Simulation summary

- tetragonal Ca3Pd4Al4 [I-42m]: rMS-RPBEl electronic density of states near the Fermi level (within about 0.4 eV) 0.469 states/eV per atom